Computed values

the gas-phase protolysis TiCpCl2F + HF → TiCpClF2 + HCl was studied in ωB97X-D3(BJ), where its S(products) − S(reactants) at 298 K and 1 bar equals 0.2 J/(mol K) and its reaction zero-point energy change ΔE_ZPE equals -4.5 kJ/mol.

Within ωB97X-D3(BJ), the vapor-phase abstraction reaction of RuH2(PF3)4 with chlorine atoms producing RuH(PF3)4 and HCl is found to have a S(products) − S(reactants) at 298 K and 1 bar of 26.2 J/(mol K) and a reaction zero-point energy change ΔE_ZPE of -4.5 kJ/mol.

Within ωB97X-D3(BJ), the gas-phase ligand-exchange reaction SiCl3CH2CH3 + Zn(C2H5)2 → SiCl2(CH2CH3)2 + Zn(C2H5)Cl is found to have a S(products) − S(reactants) at 298 K and 1 bar of -17.4 J/(mol K) and a reaction zero-point energy change ΔE_ZPE of 3.6 kJ/mol.

the gas-phase protolysis MoHCp(CO)3 + HCl → MoHCl(CO)3 + CpH was studied in ωB97X-D3(BJ), where its S(products) − S(reactants) at 298 K and 1 bar equals 50.4 J/(mol K) and its reaction zero-point energy change ΔE_ZPE equals 5.5 kJ/mol.

Within PBE0-D3(BJ), the gas-phase reaction LaCp2(SiMe3) → LaCp2 + SiMe3 (remark: not checked against measurements) is found to have a reaction entropy at a temperature of 298 K and a pressure of 1 bar of 191 J/(mol K).

the gas-phase silylation Cu(iPr-amd) + SiH2Cl2 → Cu(SiHCl2) + HiPr-amd (HiPr-amd: N,N'-diisopropylacetamidine, iPr-amd: N,N'-diisopropylacetamidinate) was studied in ωB97X-D3(BJ), where its S(products) − S(reactants) at 298 K and 1 bar equals 24.1 J/(mol K) and its reaction zero-point energy change ΔE_ZPE equals 9.9 kJ/mol.

the abstraction Zn(C2H5)2(g) + CH3(g) → Zn(C2H4)(C2H5)(g) + CH4(g) was studied in ωB97X-D3(BJ), where its S(products) − S(reactants) at 298 K and 1 bar equals -6.5 J/(mol K) and its reaction zero-point energy change ΔE_ZPE equals 2.3 kJ/mol.

Within ωB97X-D3(BJ), the abstraction Ti(CH3)Cl3(g) + CH3(g) → Ti(CH2)Cl3(g) + CH4(g) is found to have a S(products) − S(reactants) at 298 K and 1 bar of 17.6 J/(mol K) and a reaction zero-point energy change ΔE_ZPE of 5.5 kJ/mol.

the gas-phase ligand-exchange reaction WHF5 + SiH4 → WH2F4 + SiH3F was studied in ωB97X-D3(BJ), where its S(products) − S(reactants) at 298 K and 1 bar equals 4.6 J/(mol K) and its reaction zero-point energy change ΔE_ZPE equals 5.8 kJ/mol.

Within ωB97X-D3(BJ), the protonolysis reaction Ti(OH)2F2(g) + H2O(g) → Ti(OH)3F(g) + HF(g) is found to have a S(products) − S(reactants) at 298 K and 1 bar of -20.6 J/(mol K) and a reaction zero-point energy change ΔE_ZPE of -2.7 kJ/mol.

the gas-phase oxidative addition Ir(hfac)(CO)2 + NH3 → IrH(hfac)(NH2)(CO)2 (hfac: hexafluoroacetylacetonate) was studied in ωB97X-D3(BJ), where its S(products) − S(reactants) at 298 K and 1 bar equals -149.1 J/(mol K) and its reaction zero-point energy change ΔE_ZPE equals 3.2 kJ/mol.

Within ωB97X-D3(BJ), the gas-phase insertion Pt(CH3)3Cp + SiF2 → Pt(SiF2CH3)(CH3)2Cp is found to have a S(products) − S(reactants) at 298 K and 1 bar of -185.2 J/(mol K) and a reaction zero-point energy change ΔE_ZPE of 8.2 kJ/mol.